## H₂O adsorbed on Rh(211) already carrying 2.8 CH₂CHCH₂ adsorbates per square nanometre, periodic surface cell of 1.07 square nanometres
r2SCAN+rVV10//rev-vdW-DF2 results
remark: the same calculation in rev-vdW-DF2 missed its lab check on clean surfaces; the slab's lower magnetic state isn't used
surface binding energy of the adsorbate, Eb (negative if bound): -0.61 eV
ΔE_ads relative to the clean surface (positive = weaker adsorption): 0.18 eV

## the reaction Ru(cymene)(tmm)* → Ru(cyclo[C(C(CH3)2)CHCHC(CH3)CHCH])(tmm)* + H* on Ru(0001) precovered with 10.1 H per nm², 1.59 nm² cell, cymene: p-cymene, tmm: trimethylenemethane
harmonic transition-state theory on optB88-vdW//rev-vdW-DF2 results
remark: the same calculation in rev-vdW-DF2 missed its lab check on clean surfaces' barriers; the search may have missed a lower arrangement of the layer; may be too fast, as any rise to the separated fragments isn't counted
log10 k_fwd (s⁻¹) at 200 °C: 10.7
log10 k_fwd (s⁻¹) at 300 °C: 11.1
log10 k_fwd (s⁻¹) at 400 °C: 11.4

## few-layer WSe₂ (N = 6) with AbA BcB CaC BcB CaC AbA stacking, stacking listed bottom to top, anions in uppercase
r2SCAN+rVV10 results
remark: not checked against measurements
mean electrostatic potential at the atomic positions in layer 2 referenced to that in layer 1 (bottom layer counted first): -40.4 mV
interlayer electron transfer from layer 1 up to layer 2: 1.35 ×10¹² cm⁻²
mean electrostatic potential at the atomic positions in layer 3 referenced to that in layer 2 (bottom layer counted first): -47.5 mV
interlayer electron transfer from layer 2 up to layer 3: 1.47 ×10¹² cm⁻²
mean electrostatic potential at the atomic positions in layer 4 referenced to that in layer 3 (bottom layer counted first): 46.9 mV
interlayer electron transfer from layer 3 up to layer 4: -1.50 ×10¹² cm⁻²

## Ge–Ge bond-breaking reaction between water and GeH(GeH₃)₂-GeH₃ (a cluster representing germanium) under aqueous conditions with NH₃ as the assisting species, extra explicit H2O: 3, etchant: 1 mol/L, pathway: direct, no adduct
ωB97M-V/SMD//B3LYP-D4 results
remark: this method missed its lab check; ωB97M-V's barriers for Ge and SiGe are far above those from measured etch rates
contribution of the gas-phase electronic energy to Δ‡G at T = 25 °C: 119.4 kJ mol⁻¹
continuum solvation term of the activation Gibbs energy ΔG‡ at 25 °C: -15.2 kJ mol⁻¹
ZPE contribution to ΔG‡ at 25 °C: -9.3 kJ mol⁻¹
thermal contribution to the activation enthalpy (excluding zero-point energy) at 25 °C: -0.1 kJ mol⁻¹
entropic contribution (−TΔS‡) to the Gibbs free energy of activation at 25 °C: 53.4 kJ mol⁻¹

## breaking of the Ga-Sb bond in a cluster model of GaSb, GaCl₂(H₂O)-SbH₂, on reaction with H₃PO₄ in the aqueous phase, extra explicit waters: 3, etchant: 1 M, path: new group binds to the metal first
ωB97M-V/SMD//B3LYP-D4 results
remark: this method missed its lab check; includes the metal's uptake of water; the metal may hold too few waters
electronic energy of the product complex relative to the isolated reactants: -51.8 kJ mol⁻¹

## cluster of 6 Au atoms on Si(111) with each top Si atom bonded to one CH₃, lowest-energy isomer identified, without surface reaction
r2SCAN+rVV10 results
remark: this method missed its lab check; may include a change of the surface itself; an atom lies within the surface; includes the cost of raising sunken adatoms to the surface; the intact adatom is only metastable; a larger cell may hold a lower, longer shape; rests on an intact structure that is metastable against reacting with the surface; the program warned about an electronic state
adatom detachment energy (one atom, final state an isolated adatom): 2.84 eV

## near-interfacial oxygen vacancy in the SiO₂/GaN(11̄00) system, interface 1, depth 3.9 Å into a-SiO₂, 2 silicon neighbors
DFT-HSE06 results
remark: one site in one model; this method missed its lab check
effective Hubbard correlation energy U of the defect at charge +1: -1.12 eV

## alpha-Al₂O₃ in R3̄c, pair made of substitutional nitrogen on the oxygen site and substitutional fluorine on the oxygen site, charge +1, spin 1/2, about C1 symmetry, nucleus: O with 4 Al at 1.87 to 1.97 Å, 2.65 Å from the atom with the most spin
r2SCAN on HSE06 geometries results
eQV_zz/h at the ¹⁷O nucleus: 2.35 MHz
N↑ − N↓ in the atom's Voronoi cell: 0.022 electrons

## amorphous Hf0.5Zr0.5O2 on amorphous SiO2, O vacancy (charge -2; 5.6 Å into the amorphous Hf0.5Zr0.5O2 from the interface; nearest its centre are Zr at 1.9 Å, Zr at 2.1 Å and O at 2.2 Å) in a stack
PBEsol on HSE06 geometries results
remark: atoms' shifts narrowly missed their lab check; one small model of the interface; includes a wider rearrangement of the stack
defect-induced ΔEB(O 1s) (initial state, one atom 3.6 Å from the defect center, higher of 2 distinct values there): -0.10 eV
initial-state contribution to the defect-induced O 1s binding-energy shift of an atom 3.8 Å from the defect's center: -0.34 eV
initial-state contribution to the defect-induced Hf 4f binding-energy shift of an atom 3.8 Å from the defect's center: -0.14 eV
initial-state contribution to the defect-induced O 1s binding-energy shift of an atom 3.9 Å from the defect's center: -0.33 eV
initial-state contribution to the defect-induced Zr 3d binding-energy shift of an atom 3.9 Å from the defect's center: -1.11 eV

## β-Si₃N₄(0001) with NH₂ and NH coverages of 6.0 and 6.0 nm⁻², band of the N-H stretch of NH bonded to two Si (one mode per cell) at the reacting site after the step N-H* + HfBr4 → N-HfBr3* + HBr, slab model with a cell area of 1.5 nm²
rev-vdW-DF2 results
remark: such values missed their lab check in r2SCAN+rVV10; the product may have lower forms
ν̃_harm: 3410 cm^-1

## m-ZrO₂, substitutional indium on the zirconium site
r2SCAN with HSE06 band edges results
remark: a further charge may be stable; this method missed its lab check
most positive thermodynamically stable charge state: 1 e
lower limit of the stable charge states: -1 e

## gaseous Mo(dmae)2, name: bis(2-dimethylaminoethoxo)molybdenum
G0W0@ωB97X-D3(BJ)//ωB97X-D3(BJ) results
remark: not checked against measurements; a ground state's spin is unsure
binding energy of occupied level 25 counted down from the HOMO, degenerate levels counted once: 19.0 eV
binding energy of occupied level 26 counted down from the HOMO, degenerate levels counted once: 20.8 eV
binding energy of occupied level 27 counted down from the HOMO, degenerate levels counted once: 20.8 eV
binding energy of occupied level 28 counted down from the HOMO, degenerate levels counted once: 23.3 eV
binding energy of occupied level 29 counted down from the HOMO, degenerate levels counted once: 23.4 eV
binding energy of occupied level 30 counted down from the HOMO, degenerate levels counted once: 28.2 eV

## am-In₂O₃, O atom (bonded to 3 In; 3.85 Å from the defect) at an O vacancy holding one H (charge -1; as H on metal; the missing O was bonded to 3 In; nearest metals In at 1.7 Å, In at 1.9 Å, In at 2.2 Å, In at 3.3 Å and In at 3.7 Å)
HSE06 on r2SCAN geometries results
remark: such values missed their lab check; a learned potential made the glass; the structure isn't a minimum in HSE06; it may ionize in a larger cell; metals trap two of the electrons, and in HSE06 such forms are almost never as stable as charge +1
oxygen-17 quadrupolar coupling C_Q: 5.01 MHz

## gas-phase dissociative ionization e⁻ + Pd(OH)(dmap) → Pd(dmap) + OH⁺ + 2 e⁻, dmap: 1-dimethylamino-2-propoxo
r2SCAN-D4//ωB97X-D3(BJ) results
remark: not checked against measurements
thermochemical threshold Eth(0 K): 16.09 eV

## cleavage of SiF₃-SiH₂PH₂ at its Si-Si bond by HF₂⁻ in water, as a cluster model for phosphorus-doped silicon, 3 additional explicit water molecules, 1 M etchant, associative mechanism
ωB97M-V/SMD//B3LYP-D4 results
remark: this method missed its lab check
Gibbs free energy barrier at 25 °C (largest rise from the reactants or any preceding minimum): 54.8 kJ mol⁻¹
lg(k/s⁻¹) per bond from Eyring theory at 25 °C and c(etchant) = 1 mol/L: 3.2
log k2 (Eyring, per bond, k2 in M⁻¹ s⁻¹, 25 °C, infinite dilution): 6.3

## GaN(101̄0) (clean surface), surface Ga atom (bonded to 3 N, and to F of the adsorbate; 0.1 Å above the adsorbate-free surface's top heavy atom; one of 2 alike) beside reacted SF6 (split into F3S (on N), F (on N) and 2 × F (on Ga)), surface concentration Γ = 1.01 nm⁻²
r2SCAN+rVV10 results
remark: other products may be lower
shortest Ga–N bond length: 1.93 Å
longest Ga-N bond distance: 2.00 Å
d(Ga–F_ads): 1.75 Å

## cyclo[CH2CH2CH2CHCH] adsorbed on Mo/N-terminated β-Mo2N(001)
optB88-vdW//rev-vdW-DF2 results
remark: the same calculation in rev-vdW-DF2 missed its lab check
surface binding energy of the adsorbate, Eb (negative if bound): -1.65 eV
formation energy w.r.t. CH₄(g) + H₂(g): 3.15 eV

## GaAl7N8 in Cm, interstitial Mn, an ordered alloy
r2SCAN with HSE06 band edges results
remark: a lower state may be missing; less sure for a partly filled d or f shell; an unsure finite-size correction; the host's gap may be too narrow
(4+/3+) defect level above the top of the valence band: 0.48 eV
(4+/3+) defect level below the bottom of the conduction band: 4.75 eV
(3+/2+) defect level above the top of the valence band: 0.90 eV
(3+/2+) defect level below the bottom of the conduction band: 4.33 eV

## amorphous Ga-Zn oxide (Ga:Zn = 1:1), O atom (neighbours Ga at 1.81 Å (which has 4 O), Zn at 1.89 Å (4 O), Zn at 1.90 Å (4 O)), defect-free, quenched sample 3, 1 eV broadening, energy scale calibrated to ZnO's measured peak
LAK with a full core hole on r2SCAN geometries results
remark: not checked against measurements; a learned potential made the glass
O K-edge absorption cross section at the 1st of 2 peaks: 1.12 Mb
X-ray absorption cross-section σ at the 2nd of 2 O K-edge peaks: 0.66 Mb

## aqueous Nb–N bond cleavage by H2O in NbO(OH)₂-NHNbO(OH)₂ (oxidized Nb nitride surface cluster), hydrolysis in pure water, 3 additional explicit water molecules
LC-ωPBE-D3(BJ)/SMD//B3LYP-D4 results
remark: this method missed its lab check; includes the metal's uptake of water; the metal may hold too few waters; forms with a further bridge, which can be much lower, were left out
ΔG(separated reactants → reactant complex) at 25 °C: -85.4 kJ mol⁻¹
relative Gibbs free energy of the Nb–N cleavage TS at 25 °C (separated reactants = 0): -54.2 kJ mol⁻¹
free energy of the product complex with respect to the isolated reactants at 25 °C: -132.7 kJ mol⁻¹

## monoclinic HfO2 in P21/c, Ba on Hf's site next to a vacancy of O, on the O site with 3 Hf neighbours at a mean 2.08 Å, net spin 0 μB at charge -2 and 1 μB at charge -3
DD-r2SCAN results
ΔQ (-2/-3): 2.21 amu^½ Å
largest atom displacement on changing charge state, -2/-3: 0.12 Å

## 5-fold site on the FeF₃(011̄2) surface, reaction Fe* + 3 F* + SiCl4(g) → Fe vacancy + FeF2Cl(g) + SiFCl3(g) at a top Fe atom (originally bonded to 5 F), in-plane supercell area: 1.33 nm2
RPBE//r2SCAN+rVV10 results
remark: r2SCAN+rVV10 missed its lab check on which materials etch
overall ΔE per removed atom: 1.78 eV

## bromellite (BeO), sodium interstitial, in the lowest-energy configuration along its migration path
DFT-PBEsol results
remark: not checked against measurements
lowest eigenvalue of the elastic dipole tensor in charge state +1, with the Fermi level at the VBM (positive for lattice expansion): 14.5 eV
P2 (principal elastic dipole components ordered P1 ≤ P2 ≤ P3, positive = expansive), q = +1, EF = E_VBM: 15.0 eV
highest principal component of the elastic dipole tensor, P_max (charge state +1, Fermi level at the valence band maximum, positive for expansion of the host): 29.3 eV

## Mg diffusion along the coincidence interface of Cu(111) with Al-terminated α-Al₂O₃(0001), 13:4 supercell match, relative rotation 13.9°, with the strain (-4.2% and -4.2%) applied to Al₂O₃
DFT-PBEsol results
remark: the same calculation in r2SCAN missed its lab check; an idealized interface; metastable, as the host can rebuild around the defect; the cell's two interfaces act on each other across the thin layer
energy change on segregation from the lowest-energy site in bulk Cu (negative if energetically favourable): -2.11 eV

## amorphous Ga-Zn-O with Ga:Zn = 2:1, O atom (bonded to 2 Ga and 1 Zn at 1.81 to 1.88 Å), undefected host, quenched structure no. 5
HSE06 on r2SCAN geometries results
remark: such values missed their lab check; a learned potential made the glass
oxygen-17 quadrupolar coupling C_Q: 4.23 MHz

## amorphous In-Zn-O with In:Zn = 1:5, O atom (bonded to 1 In and 3 Zn; 3.21 Å from the defect) at interstitial H (charge +1; as a hydroxyl; nearest metals Zn at 2.4 Å, Zn at 2.6 Å, Zn at 2.6 Å, Zn at 2.8 Å and Zn at 2.9 Å)
LAK on r2SCAN geometries results
remark: such values missed their lab check; a learned potential made the glass; includes a lasting rearrangement of the glass
oxygen-17 quadrupolar coupling C_Q: -2.02 MHz

## m-HfO₂(001) on a-SiO₂, Hf atom (bonded to 6 O at 2.03 to 2.24 Å and 1 Si at 3.08 Å; 2.1 Å from the defect's centre; 1.0 Å into the monoclinic HfO2 from the interface) at an O vacancy (charge 0; 0.6 Å into the amorphous SiO2 from the interface) in a stack
HSE06 ΔSCF results
remark: atoms' shifts narrowly missed their lab check; one small model of the interface; the frozen core made Hf's shifts 21% too large in test molecules
Hf 4f chemical shift relative to the same atom in the absence of the defect: -0.04 eV

## hydroxylated (101) face of α-cristobalite SiO₂ with 4.9 OH nm⁻² present as single silanols, band of the Si-O stretch of OH bonded to Si (mixed with the motion of the slab's own bonds; the higher in wavenumber of 2 such; 2 modes per cell) at the reacting site after the step O-H* + SiMe2(NMe2)2 → O-SiMe(NMe2)2* + CH4, slab model with a cell area of 1.6 nm²
r2SCAN+rVV10 results
remark: such values missed their lab check in r2SCAN+rVV10; the product may have lower forms
intensity-weighted average harmonic wavenumber: 964 cm^-1
harmonic freq. (deuterated, H → D): 945 cm^-1

## H-covered diamond(111), reaction SiH3(g) + H* → SiH4(g) (abstraction by a radical) at a surface C atom, 0.88 nm² cell
HSE06-D3(BJ)//r2SCAN+rVV10 results
remark: r2SCAN+rVV10 missed its lab check on barriers
activation energy with respect to the adsorbed reactant: 0.63 eV
ETS relative to separated reactants: 0.40 eV
Eb,rev referenced to the adsorbed products: 0.12 eV
overall energy barrier including desorption (largest rise from any state to a later one): 0.70 eV

## a-InGaZnO (In:Ga:Zn = 1:4:1), In atom (bonded to 6 O; 3.96 Å from the defect) at interstitial H (charge +1; as a hydroxyl; nearest metals Ga at 2.4 Å, In at 2.7 Å, Ga at 3.0 Å, Zn at 3.1 Å and Ga at 3.4 Å)
DFT-r2SCAN results
remark: such values missed their lab check, which had only other elements; a learned potential made the glass; the sign means little, as η is near 1
¹¹⁵In NMR quadrupolar coupling parameter C_Q: 136 MHz
electric field gradient asymmetry parameter: 0.90

## uncovered GaSb (110) crystal face, etch step *SbH2 + *SbH → *Sb + SbH3(g) (SbH3 forming from SbH2 and a neighbouring SbH; once the site has reacted with 3 HCl), lateral cell size: 1.58 nm²
HSE06-D3(BJ)//r2SCAN+rVV10 results
remark: not checked against measurements; other bonds change too; the initial surface may have a lower form
energy change on reaction to the separated products: 2.22 eV
reaction energy (to the separated products, at the best site found): 1.29 eV
ΔE to the adsorbed products, before desorption: 1.22 eV

## zinc-blende BAs, substitutional copper on the boron site, charge -2, atom: As with 3 B at 2.05 Å and 1 Cu at 2.21 Å, 2.2 Å from the defect
HSE06 ΔSCF on r2SCAN geometries results
remark: such values missed their lab check; one k-point can split like atoms by about 0.3 eV
As 3d core-level shift (CLS) referenced to the ideal bulk crystal: -1.88 eV